First-principles data

Crystal & Symmetry & Theory & Result \\
\hline
Ca$_2$CuFeN$_2$ & P4$_2$/mcm, #132 & HSE06 & calculated direct band gap 0.28 eV; crystal density 4.02 g/cm³ \\
RbUBe$_4$As$_4$ & P4/mmm, #123 & r2SCAN & maximum atomic magnetic moment μ$_{max}$ 2.68 Bohr magnetons; abs((N_↑ − N_↓)/(N_↑ + N_↓)) at E$_F$ 84 % \\
B4CS4 & I-4 & HSE06 & calculated direct band gap 3.50 eV \\
HoOsBeB & P212121 & PBE & crystal density 11.75 g/cm³; energy above the convex hull of competing phases -25 meV per atom; total density of states (TDOS) at E$_F$ 0.05 per eV per atom \\
KMn(CO$_3$)F & P-6c2, #188 & r2SCAN & calculated direct band gap 3.65 eV \\
Cs$_7$Th$_6$ICl$_{30}$ & R-3, #148 & r2SCAN+rVV10 & formation energy from the elements -2.5 eV/atom \\
KPd$_2$O$_3$ & R-3m, #166 & r2SCAN & net magnetization 0.0 μB/atom \\
cesium hexabromotungstate(V) & R-3, #148 & HSE06 & calculated band gap 1.1 eV \\